DD-PBE0 on HSE06 geometries run on AlN (aluminum nitride), Ta_Al defect, charge +1, spin 1/2, about Cs symmetry, nucleus: Al with 4 N at 1.87 to 1.89 Å, 3.22 Å from the atom with the most spin, mean of 2 alike finished: aluminum-27 nuclear quadrupole coupling eQV_zz/h = -3.00 MHz, Voronoi atomic spin population ρ = 0.008 electrons
r2SCAN on HSE06 geometries run on corundum (aluminum oxide), (C_Al–F_O) defect complex, charge +3, spin 1/2, about C1 symmetry, nucleus: Al with 6 O at 1.83 to 2.00 Å, 1.88 Å from the atom with the most spin (remark: the sign means little, as η is near 1) finished: aluminum-27 nuclear quadrupole coupling eQV_zz/h = 2.44 MHz